Computed values

When 1L-HfSe2 on polar 1L-CuBiP2Se6 (√3×√3 on 1×1, 30° twist, polar layer lattice-matched by strain, its polarization P directed toward HfSe2, contact at its Cu-side surface) is calculated with optB86b-vdW (remark: not checked against measurements), the CB offset of HfSe2 measured from the polar layer's CB edge is -0.825 eV and the energy of the HfSe2 conduction band bottom minus the vacuum energy under the polar layer is -5.347 eV.